Computed values

Sr₂Ga₃ (Fdd2) by r2SCAN => unscreened Drude plasma energy 2.82 eV, lowest principal unscreened plasma frequency 2.33 eV, lowest plasmon energy ħω_pl 11.60 eV, plasmonic figure of merit −ε′/ε″ at 633 nm 0.29, opaque-surface solar absorptance α_sol 41 %, fraction of daylight transmitted by a 10-nm-thick film 25 %
Sc₂Ag₂C (R3̄m) by r2SCAN => unscreened Drude plasma energy 3.17 eV, lowest principal unscreened plasma frequency 2.08 eV, lowest plasmon energy ħω_pl 7.18 eV, opaque-surface solar absorptance α_sol 45 %, fraction of daylight transmitted by a 10-nm-thick film 31 %, bandwidth of hyperbolic dispersion 0.00 eV
SrRhSi₂ (P2₁/m) by r2SCAN => unscreened Drude plasma energy 3.11 eV, lowest principal unscreened plasma frequency 1.92 eV, lowest plasmon energy ħω_pl 15.48 eV, opaque-surface solar absorptance α_sol 52 %, fraction of daylight transmitted by a 10-nm-thick film 32 %, bandwidth of hyperbolic dispersion 0.00 eV
Ca₃Rh₇Zn₂ (R3̄m) by r2SCAN => unscreened Drude plasma energy 3.26 eV, lowest principal unscreened plasma frequency 1.81 eV, lowest plasmon energy ħω_pl 9.75 eV, plasmonic figure of merit −ε′/ε″ at 633 nm 0.57, opaque-surface solar absorptance α_sol 31 %, fraction of daylight transmitted by a 10-nm-thick film 20 %